Fe solute atom at the Σ9 (114) symmetric tilt grain boundary about the [1-10] axis in body-centred cubic Mo, minimum-energy interstitial configuration, one solute per 0.84 nm² | r2SCAN (remark: this method missed its lab check) | dopant or impurity segregation energy, bulk Mo substitutional site as zero (negative if trapped) 0.13 eV